thallium monoiodide (TlI) (Fm-3m)
functional: DFT-r2SCAN
ΔEf: -0.76 eV per atom
observed: TlI (Cmcm): formation enthalpy = -124 kJ/mol

EuHg2 (P6/mmm)
functional: DFT-r2SCAN
ΔEf: -0.56 eV per atom

NaAuS2 (C2/m)
functional: DFT-HSE06
ΔEf: -0.53 eV per atom

La3BiSe3 (Pm-3m)
functional: r2SCAN+rVV10
ΔEf: -1.78 eV per atom

IrBe2 (I4/mmm)
functional: DFT-r2SCAN
ΔEf: -0.57 eV per atom

TlMn2CrO6 (P-1)
functional: r2SCAN+rVV10
ΔEf: -1.93 eV per atom

RbV3O6 (C2/m)
functional: r2SCAN+U
ΔEf: -2.42 eV per atom

ScPd2Cd (Fm-3m)
functional: DFT-r2SCAN
ΔEf: -0.75 eV per atom

potassium hexafluorovanadate(V) (KVF6) (Fm-3m)
functional: r2SCAN+U
ΔEf: -2.96 eV per atom

sodium manganate(VII) (NaMnO4) (I41/a)
functional: DFT-r2SCAN
ΔEf: -1.47 eV per atom

TmMn6GaGe5 (I-4m2)
functional: DFT-r2SCAN
ΔEf: -0.23 eV per atom

CuVI3 (P63/m)
functional: DFT-r2SCAN
ΔEf: -0.55 eV per atom

NbVSe4 (P-6m2)
functional: DFT-r2SCAN
ΔEf: -0.92 eV per atom

LiCaSi2 (Pnma)
functional: DFT-PBE
ΔEf: -0.41 eV per atom

KLaPtO3 (Pmmn)
functional: DFT-r2SCAN
ΔEf: -2.00 eV per atom

NaSi2BO6 (P-1)
functional: DFT-r2SCAN
ΔEf: -2.66 eV per atom

TlIn2GaTe4 (I222)
functional: DFT-r2SCAN
ΔEf: -0.42 eV per atom

Pb2SI2 (P-4m2)
functional: r2SCAN+rVV10
ΔEf: -0.61 eV per atom

CdPd3O4 (Pm-3n)
functional: DFT-PBE
ΔEf: -0.58 eV per atom

Lu2NbO5(OH) (P2/c)
functional: DFT-r2SCAN
ΔEf: -3.13 eV per atom

LaAlS3 (Pnma)
functional: DFT-PBE
ΔEf: -1.62 eV per atom

LaAsO3 (Pnma)
functional: r2SCAN+rVV10
ΔEf: -2.72 eV per atom

quartz-type boron arsenate
functional: DFT-PBE
ΔEf: -1.62 eV per atom

MgCdSe2 (Cmmm)
functional: r2SCAN+rVV10
ΔEf: -1.04 eV per atom

Si2O3Cl2 (P321)
functional: optB86b-vdW
ΔEf: -2.32 eV per atom

elemental tin (Sn) (R-3m), spin polarization neglected
functional: DFT-r2SCAN
ΔEf: 0.16 eV per atom
observed: Sn (gray, Fd-3m): formation enthalpy = -0.0218 eV/atom (298 K, relative to white Sn)

lutetium orthotantalate (LuTaO4) (P21)
functional: DFT-r2SCAN
ΔEf: -3.46 eV per atom

MnTiI5 (C2/m)
functional: r2SCAN+U+rVV10
ΔEf: -0.89 eV per atom

SrCaAg2P2 (P63/mmc)
functional: DFT-HSE06
ΔEf: -0.80 eV per atom

LiSrBr3 (Pnma)
functional: r2SCAN+rVV10
ΔEf: -2.15 eV per atom

Cs3AlS3 (C2/m)
functional: DFT-r2SCAN
ΔEf: -1.50 eV per atom

Gd5Mg2Ag10Cd3 (I4/mmm)
functional: DFT-r2SCAN
ΔEf: -0.26 eV per atom